Calculated properties

ordered Mo0.5W0.5O2 (P4/mmm, #123); HSE06 hybrid DFT; total magnetic moment per atom: 0.67 Bohr magnetons per atom